Task: estimate the DFT (PBEsol) result for trigonal AlGaInN₃ (P3m1, no. 156) (at 5 GPa) (remark: without LO-TO splitting).
Answer: highest Γ-point phonon frequency 767 1/cm

Task: estimate the DFT (PBEsol) result for Zr2TiAu (P4/mmm) (-1.6% biaxial strain in the (100) plane) (remark: without LO-TO splitting).
Answer: highest Γ-point phonon frequency 254 1/cm

Task: estimate the DFT (PBEsol) result for monoclinic Ta₂ScLaO₈ (C2, no. 5) (remark: without LO-TO splitting).
Answer: highest Γ-point phonon frequency 789 1/cm

Task: estimate the HSE06+D3(BJ) result for monoclinic CdNbI₄ (C2/m, no. 12) (remark: without LO-TO splitting).
Answer: highest Γ-point phonon frequency 226 1/cm

Q: What does r2SCAN+D3(BJ) give for tetragonal Sc₂MgGeN₄ (I4̄2m, no. 121) (remark: without LO-TO splitting)?
A: The highest Γ-point phonon frequency is 708 1/cm.

Task: estimate the DFT (PBEsol) result for CdAl2O4 (P-42m) (remark: doubtful: two programs disagree under PBEsol; without LO-TO splitting).
Answer: highest Γ-point phonon frequency 715 1/cm

Q: What does DFT (PBEsol) give for monoclinic SrSnO₃ (strontium tin oxide) (C2/m, no. 12) (remark: without LO-TO splitting)?
A: The highest Γ-point phonon frequency is 679 1/cm.

Task: estimate the HSE06 hybrid DFT result for orthorhombic Sc₃Se₂S (Immm, no. 71) (+2% uniaxial strain along [001]) (remark: without LO-TO splitting).
Answer: highest Γ-point phonon frequency 383 1/cm

Task: estimate the DFT-LDA result for AgRbK2OI2 (I4mm) (remark: without LO-TO splitting).
Answer: highest Γ-point phonon frequency 498 1/cm

Task: estimate the DFT (PBEsol) result for tetragonal BaNa₂P₂ (I4/mmm, no. 139) (remark: without LO-TO splitting).
Answer: highest Γ-point phonon frequency 399 1/cm

Q: What does GFN1-xTB (tight binding) give for dhcp palladium (-1.6% uniaxial strain along [11-20]) (remark: without LO-TO splitting)?
A: The highest Γ-point phonon frequency is 189 1/cm.

Task: estimate the r2SCAN+D3(BJ) result for orthorhombic VNbTa₂S₈ (Pmm2, no. 25) (remark: without LO-TO splitting).
Answer: highest Γ-point phonon frequency 405 1/cm